| Crystal | System | Theory | Remark | log10 of the fractional coverage of physisorbed or chemisorbed intact molecules in equilibrium with the gas at 400 °C, not counting reactions |
|---|---|---|---|---|
| amorphous SiO2 with 4.1 OH/nm² | MoOCl4 adsorbed on a full inhibitor layer of acetic acid (bound by AcOH + OH* → C2H3O2* + H2O; 3.4 per nm²), less one molecule per cell,, supercell area 1.45 nm², p_gas = 10 Pa | transition-state theory on r²SCAN+rVV10 | not checked against measurements; one patch of a glass that a learned potential made; the slab has a lower form; with estimated vibrations | -6.1 |